First-principles data

| crystal | symmetry | system | theory | remark | electron effective mass m* [m_e] |
|---|---|---|---|---|---|
| ordered LaSe$_{0.5}$S$_{1.5}$ | Imm2, no. 44 | - | r2SCAN meta-GGA | - | 0.49 |
| ordered Al$_{0.5}$In$_{0.5}$B$_{3}$N$_{3}$P | C2, no. 5 | - | vdW-DF-cx | doubtful | 0.74 |
| SnC$_{7}$ | P$\bar{4}$3m, no. 215 | - | r²SCAN-L | doubtful | 0.51 |
| InHgTlBr$_{5}$Cl | P1, no. 1 | - | r2SCAN meta-GGA | - | 0.80 |
| WSSe | Pnma, no. 62 | 2D sheet, 3L | r²SCAN+D3(BJ) | doubtful | 0.58 |
| Sr$_{6}$Te$_{3}$S$_{2}$Se | C2, no. 5 | - | DFT (PBEsol) | doubtful | 0.37 |
| InLuI$_{6}$ | C2, no. 5 | 2D sheet, number of layers: 1 | HSE06+D3 | doubtful | 0.76 |
| AcFBrI | R3m, no. 160 | 2D sheet, 3L | HSEsol | - | 0.51 |
| NiMg$_{2}$Br$_{6}$ | C2/m, no. 12 | - | rVV10 | doubtful | 1.51 |
| BiLaKCsSe$_{4}$ | P2/m, no. 10 | - | LAK | doubtful | 0.41 |
| AuAgCs$_{2}$Br$_{5}$Cl | Fmm2, no. 42 | - | DFT (PBEsol) | - | 0.24 |
| ordered LiSrAs$_{0.25}$P$_{0.75}$ | Pm, no. 6 | - | DFT (PBEsol) | - | 0.48 |